Computed values

compound  case  functional  mean Bader net atomic charge on barium [e]  mean Bader net atomic charge on hafnium [e]  mean Bader net atomic charge on oxygen [e]
Ba-doped polar orthorhombic HfO2 (Pca2₁) with Ba on 3.12% of cation sites and charge-compensating vacancies on 1.56% of O sites  clamped to the polar phase's (001) plane at 0% biaxial strain, in its own lowest orientation, one quasi-random Hf31BaO63 cell  r2SCAN+rVV10  1.52  2.73  -1.36